First-principles data

When monoclinic La2GaSi2 (space group C2/m) is calculated with r2SCAN, the spectral reflectance R(λ) at 450 nm is 47 %, the spectral reflectance R(λ) at 550 nm is 47 %, the spectral reflectance R(λ) at 633 nm is 50 % and the spectral reflectance R(λ) at 650 nm is 49 %.

We ran r2SCAN on monoclinic Y2Pd2Al (space group C2/c) and found that its V_zz at the Al nucleus is -1.16 ×10²¹ V/m², its η_Q(Al) is 0.37, its absolute value of the nuclear quadrupole coupling constant of aluminum is 4.12 MHz and its highest Al NQR frequency is 1.20 MHz.